DFT results

crystal	theory	remark	vacancy formation energy of Mo [eV]	formation energy E_f of the Mo self-interstitial defect [eV]
Mo self-diffusion along the Σ9 (114)[1-10] symmetric tilt grain boundary in bcc Mo	GGA-PBEsol	the same calculation in r2SCAN missed its lab check	1.63	1.52